Simulation summary

With PBE0-D3(BJ)/SMD//B3LYP-D4, we obtain for H3PO4-induced Ga–O cleavage of Ga(OH)2(H2O)–OIn(OH)2(H2O) in the aqueous phase (cluster representing an oxide of In, Ga, Zn or Sn, such as IGZO or ITO) (with 3 extra explicit water molecules and 1 M etchant, route where the new group first attaches to the metal) (remark: this method missed its lab check; the change with temperature is unreliable; the metal has fewer neighbors than in many solids, so may react far more easily than its film; the metal may hold too few waters; ωB97M-V's barriers on metals are below measured ones; forms with a further bridge, which can be much lower, were left out) a log10 of the Eyring rate per bond in s⁻¹ (80 °C, 1 mol/L of etchant) of 5.2 and a log10 of the Eyring rate per bond in s⁻¹ (160 °C, 1 mol/L of etchant) of 6.6. With LC-ωPBE-D3(BJ)/SMD//B3LYP-D4, we obtain for the aqueous cleavage of the As-O bond of As(OH)2-OAs(OH)2 (a cluster model of the native oxide of a III-V compound of As) by water (in neat water with 3 additional explicit waters, associative route) (remark: this method missed its lab check; the change with temperature is unreliable) a log10 of the Eyring rate per bond in s⁻¹ (80 °C, in pure water) of -1.1 and a log10 of the Eyring rate per bond in s⁻¹ (160 °C, in pure water) of 0.2. Calculations on the aqueous oxidation of the Si-H bond of Si(OH)3-H by HO2⁻ (3 further explicit waters, etchant at 1 mol/L, multistep oxidation) with PBE0-D3(BJ)/SMD//B3LYP-D4 (remark: this method missed its lab check; the change with temperature is unreliable) yield a log10 of the Eyring rate per bond in s⁻¹ (80 °C, 1 mol/L of etchant) of 4.8. With r²SCAN-D4/SMD//B3LYP-D4, we obtain for the aqueous cleavage of the Si-N bond of Si(OSi(OH)3)(OH)2-NHSiH3 (a cluster model of nitride with silica on it) by H3PO4 (associative pathway, 3 additional explicit waters, etchant concentration 1 mol/L) (remark: this method missed its lab check; the change with temperature is unreliable; ωB97M-V's Si-N barriers are far below those from measured etch rates) a log10 of the Eyring rate per bond in s⁻¹ (80 °C, 1 mol/L of etchant) of 8.0 and a log10 of the Eyring rate per bond in s⁻¹ (160 °C, 1 mol/L of etchant) of 6.7. With ωB97M-V/C-PCM//B3LYP-D4, we obtain for the aqueous cleavage of the Si-Si bond of SiH2(SiH3)-SiH3 (a cluster model of silicon) by water (helped by H3PO4) (3 further explicit waters, etchant at 1 mol/L, direct path with no adduct) (remark: this method missed its lab check; the change with temperature is unreliable) a log10 of the Eyring rate per bond in s⁻¹ (80 °C, 1 mol/L of etchant) of -11.0 and a log10 of the Eyring rate per bond in s⁻¹ (160 °C, 1 mol/L of etchant) of -8.3. Calculations on the aqueous cleavage of the Ge-Ge bond of GeH(GeH3)(SiH3)-GeH3 (a cluster model of SiGe) by water (3 further explicit waters, in pure water, direct path with no adduct) with PBE0-D3(BJ)/SMD//B3LYP-D4 (remark: this method missed its lab check; the change with temperature is unreliable; a lower path may exist; ωB97M-V's barriers for Ge and SiGe are far above those from measured etch rates) yield a log10 of the Eyring rate per bond in s⁻¹ (80 °C, in pure water) of -14.8 and a log10 of the Eyring rate per bond in s⁻¹ (160 °C, in pure water) of -10.8. With ωB97M-V/C-PCM//B3LYP-D4, we obtain for the aqueous cleavage of the Si-Si bond of Si(OH)F2-SiH3 (a cluster model of silicon) by F⁻ (3 further explicit waters, etchant at 1 mol/L, associative path) (remark: this method missed its lab check; the change with temperature is unreliable) a log10 of the Eyring rate per bond in s⁻¹ (80 °C, 1 mol/L of etchant) of 3.0. Calculations on the aqueous oxidation of the Si-Si bond of SiH-Si under the dimer of a nine-atom cage cut from Si(100) and capped with H (a cluster model of silicon) by HO2⁻ (microsolvated by 3 additional H2O, c(etchant) = 1 mol/L, oxidation in multiple steps) with ωB97M-V/C-PCM//B3LYP-D4 (remark: this method missed its lab check; the change with temperature is unreliable) yield a log10 of the Eyring rate per bond in s⁻¹ (80 °C, 1 mol/L of etchant) of 5.4. With LC-ωPBE-D3(BJ)/SMD//B3LYP-D4, we obtain for the H3PO4-assisted Si(NHSiH3)3-NH2 + H2O reaction (aqueous Si–N cleavage, silicon nitride cluster model) (associative pathway, 3 additional explicit waters, etchant concentration 1 mol/L) (remark: this method missed its lab check; the change with temperature is unreliable; ωB97M-V's Si-N barriers are far below those from measured etch rates) a log10 of the Eyring rate per bond in s⁻¹ (80 °C, 1 mol/L of etchant) of 3.9 and a log10 of the Eyring rate per bond in s⁻¹ (160 °C, 1 mol/L of etchant) of 5.5. With r²SCAN-D4/SMD//B3LYP-D4, we obtain for the cleavage of the Si–H bond in Si(OH)2F-H by aqueous HF (associative pathway, 3 additional explicit waters, etchant concentration 1 mol/L) (remark: this method missed its lab check; the change with temperature is unreliable) a log10 of the Eyring rate per bond in s⁻¹ (80 °C, 1 mol/L of etchant) of 4.0. With DLPNO-CCSD(T)/CBS//B3LYP-D4 plus ωB97M-V/SMD solvation, we obtain for the NH3-assisted reaction of H2O with SiH(SiH3)2-H (Si cluster model) that breaks the Si–H bond in aqueous solution (associative pathway, 3 additional explicit waters, etchant concentration 1 mol/L) (remark: this method missed its lab check; the change with temperature is unreliable) a log10 of the Eyring rate per bond in s⁻¹ (80 °C, 1 mol/L of etchant) of -4.3. With PBE0-D3(BJ)/SMD//B3LYP-D4, we obtain for the aqueous cleavage of the Ti-O bond of Ti(OH)3-OSi(OH)3 (a cluster model of a silicate of Ti) by HF (3 further explicit waters, etchant at 1 mol/L, a path on which the metal first binds the new group) (remark: this method missed its lab check; the change with temperature is unreliable; the metal has fewer neighbors than in many solids, so may react far more easily than its film; the metal may hold too few waters; ωB97M-V's barriers on metals are below measured ones; forms with a further bridge, which can be much lower, were left out) a log10 of the Eyring rate per bond in s⁻¹ (80 °C, 1 mol/L of etchant) of 8.0.